Simulation summary

r2SCAN gives the (100) surface of Mn4Ge in I4/m a surface energy γ of 1.7 J/m2. r2SCAN gives Ag2AlBO4 in P2_1/c a mean atomic volume of 11 Å^3/atom. rev-vdW-DF2 gives HgSb2S in R3m a formation energy of 0.0 eV per atom. r2SCANh gives perovskite LaTiO3 in Pnma a net magnetic moment μ of 0.0 μB/atom. As measured, LaTiO3 (phase not stated) has a saturation moment per atom of 0.0014 μB (4.2 K, weak ferromagnet). r2SCAN+U+rVV10 gives tungsten molybdenum oxide (W2MoO7) in P1 a density of 7.05 g/cm³ and an E_hull (compound itself excluded from the hull) of 147 meV per atom. r2SCAN gives molybdenum chromium carbide (Mo3CrC3) in P6_3/mmc a density of 8.31 g/cm³, an E_hull (compound itself excluded from the hull) of 314 meV per atom, a cohesive energy (E_coh) of 6.00 eV per atom and a DOS at EF of 0.68 per eV per atom. r2SCAN+rVV10 predicts that FeGeTe3 in Pmn2_1 has a net magnetic moment μ of 0.0 μB/atom. r2SCAN+rVV10 gives potassium manganese arsenide (KMnAs) in P4/nmm a formation energy of -0.7 eV per atom. r2SCAN predicts that a Be3SiB2(221) slab in Pn-3m has a surface energy γ of 1.6 J/m2. r2SCAN gives yttrium silver scandium oxide (YAg2ScO4) in Pbcn a density of 5.70 g/cm³, an E_hull (compound itself excluded from the hull) of 15 meV per atom and a cohesive energy (E_coh) of 5.63 eV per atom. r2SCAN predicts that an intermetallic Ta5Re2Os8Al5(110) slab in I4/m has a surface energy γ of 3.4 J/m2. r2SCAN gives intermetallic ScZrMn3Co in Cm a bulk modulus of 91 GPa. r2SCAN predicts that titanium iron iridium silicide (TiFeIrSi) in F-43m has a mean atomic volume of 13 Å^3/atom. r2SCAN+U predicts that titanium ruthenium oxide (TiRuO4) in P2_1/c has a density of 5.59 g/cm³ and an E_hull (compound itself excluded from the hull) of 40 meV per atom. r2SCAN+U predicts that CoI2O9 in P-3c1 has a mean atomic volume of 11 Å^3/atom. r2SCAN predicts that SrCd2Te2O7 in C2 has a mean atomic volume of 16 Å^3/atom.